First-principles data

crystal  symmetry  theory  result
tetragonal GaZn3Cu4  P4/mmm  DFT (r2SCAN)  mean Bader effective charge Q_B of Cu -0.18 e; mean Bader effective charge Q_B of Zn 0.19 e; mean Bader effective charge Q_B of Ga 0.14 e
monoclinic ordered CaAuIn0.5Al1.5  Cm  DFT (r2SCAN)  ε′(633 nm) 0.15; imaginary relative permittivity (2nk) at 633 nm 23
trigonal ordered Hf0.25Ti0.75Mn2  P3m1  DFT (r2SCAN)  plasma energy 1.85 eV; RMS Fermi velocity 1.88 ×10⁵ m/s; ρ_0λ product 29.3 ×10⁻¹⁶ Ω m²; lowest free-carrier plasma energy 1.49 eV; largest intraband plasma frequency 2.42 eV; ρλ along the most favorable axis 18.2 ×10⁻¹⁶ Ω m²
half-Heusler ZnNiSb  -  DFT (r2SCAN)  avg. Bader vol. (Ni) 13.8 Å3; avg. Bader vol. (Zn) 13.6 Å3; avg. Bader vol. (Sb) 23.5 Å3
hexagonal InHf2B  P63/mmc  DFT (r2SCAN)  formation enthalpy -0.51 eV atom⁻¹
cubic AlAgScLa  F-43m  DFT (r2SCAN)  unscreened Drude plasma frequency ħω_p 2.59 eV; lowest plasmon energy 4.82 eV; energy width of the transparent range above the plasmon 0.00 eV; negative of the ratio of the real to the imaginary part of the permittivity at 633 nm 0.10; solar-weighted absorptance of an optically thick sample 46 %; visible light transmittance of a 10 nm film 34 %
hexagonal Sn4Ag6Ba  P-6m2  DFT (r2SCAN)  mean atomic volume 23.2 Å3/atom
monoclinic N2H5BF4  C2/c  r²SCAN+rVV10  splitting of the top two valence bands 0.00 eV